Calculated properties

[r2SCAN+rVV10] RbAmSe2 [R-3m]: calculated band gap = 0.00 eV
[r2SCAN meta-GGA] BaPdRuO6 [P312]: mean spins with what they induce (Ru) = 1.99 μB
[r2SCAN meta-GGA] Co2NiGa [Cmcm]: plasma frequency = 2.67 eV, rms Fermi velocity = 2.33 ×10⁵ m/s, resistivity times mean free path = 17.6 ×10⁻¹⁶ Ω m², lowest plasma frequency = 2.09 eV, highest plasma frequency = 3.03 eV, resistivity times mean free path along best axis = 14.3 ×10⁻¹⁶ Ω m²
[r2SCAN+rVV10] CuTe3 [R-3m]: reflectance (450 nm) = 87 %, reflectance (550 nm) = 88 %, reflectance (633 nm) = 88 %, reflectance (650 nm) = 88 %